Calculated properties

hexagonal Ag1 As1 Ca1 (P-62m) / DFT (r2SCAN) / volumetric mass density 5.78 g cm⁻³ / E$_{compound}$ − E$_{competing}$ phases -44 meV atom⁻¹ / cohesive energy of the solid 3.51 eV/atom / DOS at E$_F$ 0.00 per eV per atom
ZrTi2H4 (I41/a) / DFT (r2SCAN) / volumetric mass density 4.90 g cm⁻³ / E$_{compound}$ − E$_{competing}$ phases 37 meV atom⁻¹ / cohesive energy of the solid 3.98 eV/atom / DOS at E$_F$ 0.32 per eV per atom
SrCu2Cd2 (C2/m) / DFT (r2SCAN) / volumetric mass density 6.66 g cm⁻³ / E$_{compound}$ − E$_{competing}$ phases 84 meV atom⁻¹ / cohesive energy of the solid 2.49 eV/atom / DOS at E$_F$ 0.36 per eV per atom
Sr2Ge (Fm-3m) / DFT (r2SCAN) / volumetric mass density 3.69 g cm⁻³ / E$_{compound}$ − E$_{competing}$ phases 7 meV atom⁻¹ / cohesive energy of the solid 3.13 eV/atom
hexagonal Mo1 N2 Zn1 (P6$_3$mc) / DFT (r2SCAN) / volumetric mass density 7.52 g cm⁻³ / E$_{compound}$ − E$_{competing}$ phases 15 meV atom⁻¹ / cohesive energy of the solid 4.59 eV/atom
orthorhombic As1 Mg2 N3 (Cmc2$_1$) / DFT (r2SCAN) / volumetric mass density 3.83 g cm⁻³ / E$_{compound}$ − E$_{competing}$ phases -139 meV atom⁻¹ / cohesive energy of the solid 4.10 eV/atom
rhombohedral Co1 Fe3 Ga1 (R-3m) / DFT (r2SCAN) / volumetric mass density 8.32 g cm⁻³ / E$_{compound}$ − E$_{competing}$ phases 38 meV atom⁻¹ / cohesive energy of the solid 4.45 eV/atom / DOS at E$_F$ 0.58 per eV per atom
tetragonal tungsten bronze Ba$_3$Ta$_5$O$_{15}$ / r2SCANh / volumetric mass density 8.18 g cm⁻³ / E$_{compound}$ − E$_{competing}$ phases 1 meV atom⁻¹
ZrTaSb (I4/mmm) / DFT (r2SCAN) / volumetric mass density 10.35 g cm⁻³ / E$_{compound}$ − E$_{competing}$ phases 13 meV atom⁻¹ / cohesive energy of the solid 5.94 eV/atom / DOS at E$_F$ 0.45 per eV per atom
orthorhombic Se2 Te1 Y2 (Immm) / r2SCAN+rVV10 / volumetric mass density 4.86 g cm⁻³ / E$_{compound}$ − E$_{competing}$ phases 14 meV atom⁻¹ / cohesive energy of the solid 5.33 eV/atom
rhombohedral N1 Zr3 (R-3c) / DFT (r2SCAN) / volumetric mass density 6.55 g cm⁻³ / E$_{compound}$ − E$_{competing}$ phases 13 meV atom⁻¹ / cohesive energy of the solid 6.49 eV/atom / DOS at E$_F$ 0.78 per eV per atom
Heusler Ni$_2$ZnGe / DFT (PBEsol) / volumetric mass density 9.05 g cm⁻³ / E$_{compound}$ − E$_{competing}$ phases 43 meV atom⁻¹ / DOS at E$_F$ 0.47 per eV per atom
CaPtGe (Pnma) / DFT (r2SCAN) / volumetric mass density 8.69 g cm⁻³ / E$_{compound}$ − E$_{competing}$ phases -20 meV atom⁻¹ / cohesive energy of the solid 4.86 eV/atom / DOS at E$_F$ 0.41 per eV per atom
Al3Se (R-3m) / DFT (r2SCAN) / volumetric mass density 3.46 g cm⁻³ / E$_{compound}$ − E$_{competing}$ phases 358 meV atom⁻¹ / cohesive energy of the solid 3.39 eV/atom / DOS at E$_F$ 0.28 per eV per atom
orthorhombic C4 Co1 Sc3 (Immm) / DFT (r2SCAN) / volumetric mass density 4.55 g cm⁻³ / E$_{compound}$ − E$_{competing}$ phases -50 meV atom⁻¹ / cohesive energy of the solid 6.43 eV/atom / DOS at E$_F$ 0.31 per eV per atom
dreyerite (BiVO$_4$) / DFT (r2SCAN) / volumetric mass density 6.26 g cm⁻³ / E$_{compound}$ − E$_{competing}$ phases -61 meV atom⁻¹ / cohesive energy of the solid 5.17 eV/atom [experiment: density 6.25 g/cm³ (dreyerite, X-ray)]
Te2O5 (P21) / r2SCAN+rVV10 / volumetric mass density 5.76 g cm⁻³ / E$_{compound}$ − E$_{competing}$ phases 1 meV atom⁻¹ / cohesive energy of the solid 3.82 eV/atom [experiment: density 5.69 g/cm³]
rhombohedral Al1 O3 V1 (R-3) / r2SCAN+U / volumetric mass density 4.48 g cm⁻³ / E$_{compound}$ − E$_{competing}$ phases 24 meV atom⁻¹
hexagonal Ni1 Os3 Y2 (P6$_3$/mmc) / DFT (r2SCAN) / volumetric mass density 12.91 g cm⁻³ / E$_{compound}$ − E$_{competing}$ phases 21 meV atom⁻¹ / cohesive energy of the solid 6.55 eV/atom / DOS at E$_F$ 0.49 per eV per atom
monoclinic Fe1 Ge2 Mg1 O6 (C2/c) / r2SCAN+U / volumetric mass density 4.79 g cm⁻³ / E$_{compound}$ − E$_{competing}$ phases 9 meV atom⁻¹
orthorhombic Fe2 Pt3 (Fdd2) / DFT (r2SCAN) / volumetric mass density 16.00 g cm⁻³ / E$_{compound}$ − E$_{competing}$ phases 86 meV atom⁻¹ / cohesive energy of the solid 5.51 eV/atom / DOS at E$_F$ 0.65 per eV per atom
rock-salt GeSe / DFT (r2SCAN) / volumetric mass density 5.68 g cm⁻³ / E$_{compound}$ − E$_{competing}$ phases 99 meV atom⁻¹ / cohesive energy of the solid 3.34 eV/atom [experiment: GeSe (Pnma): cohesive energy 642 kJ/mol (heats of formation); GeSe (orthorhombic, Pnma): density 5.52 g/cm³]
tetragonal Ac1 Na1 S2 (I4$_1$/amd) / r2SCAN+rVV10 / volumetric mass density 4.79 g cm⁻³ / E$_{compound}$ − E$_{competing}$ phases -12 meV atom⁻¹ / cohesive energy of the solid 4.89 eV/atom
NaCl-type GdAs / DFT (r2SCAN) / volumetric mass density 7.55 g cm⁻³ / cohesive energy of the solid 5.19 eV/atom / DOS at E$_F$ 0.073 per eV per atom